Formula & Space group & System & Functional & Substitution energy [eV] \\
\hline
Mg$_5$AgZn$_2$ & Fmmm & Cu replacing Zn, 1 out of 8 & r²SCAN & -0.01 \\
HfZr$_2$TaSe$_8$ & P2/m & S replacing Se (site 3 of 4), 1 out of 16 & rVV10 & -0.53 \\
Ga$_3$Al$_2$N$_4$P & Cm & Ge replacing Ga (next to 4 N), 1 out of 9 & GGA-PBEsol & 2.00 \\
SnGe$_7$Se$_3$Te$_5$ & Pm & P replacing Te (site 2 of 5), 1 out of 10 & r²SCAN & 0.58 \\